Computed values

With DFT-PBEsol, we obtain for KAgZn3O4 (Cm) (+0.8% biaxial strain in the (010) plane) (remark: without LO-TO splitting) a highest zone-center phonon frequency of 571 cm⁻¹.
With AM05+SOC, we obtain for C15 YNi2 (on the lattice of CmNi2) a net magnetic moment of 0.00 μB per atom.
Calculations on AuInSn (P6_3mc) with DFT-HSE06 (remark: doubtful: it includes the strain energy of another functional's geometry) yield a formation energy of -0.10 eV per atom.
Calculations on BaCaC4N4S4 (C2) with DFT-HSE06 (remark: without LO-TO splitting) yield a highest zone-center phonon frequency of 2145 cm⁻¹.
With r2SCAN+D4, we obtain for Al8P7As (F-43m) a calculated band gap of 1.74 eV.
With BEEF-vdW, we obtain for ZrPd3Au2 (Cmmm) a volume of 17.3 Å³ per atom.
Calculations on In2Ga2AlAs2P3 (Cm) with DFT-r2SCAN yield a mean electronic relative permittivity of 9.794 and a long-wavelength refractive index (mean over directions) of 3.130.
With DFT-PBEsol, we obtain for K3SbTe3 (R3m) an elastic constant C13 of 10.27 GPa, an elastic constant C33 of 32.08 GPa, an elastic constant C44 of 6.91 GPa, a Poisson's ratio (Hill average) of 0.269, a longitudinal speed of sound in a polycrystal of 2.456 km/s and a transverse speed of sound in a polycrystal of 1.380 km/s.